First-principles data

Q: What does HSE06 give for Zr2N2Se (space group P63/mmc)?
A: The energy of formation is -1.80 eV/atom.